Calculated properties

## BrIPb (P2₁/m), -1% (100) biaxial strain
r2SCAN+rVV10 results
volume: 39.2 Å3/atom

## Hf-Cu-Zn compound Hf₃CuZn₂ (P4/mmm)
r²SCAN results
volume: 17.3 Å3/atom

## NbWTiC₃ (niobium tungsten titanium carbide) (Amm2)
PET-MAD-S 1.6 (machine-learned potential) results
volume: 10.9 Å3/atom

## Mn2Ga2Ge (P-3m1)
PBEsol results
volume: 14.4 Å3/atom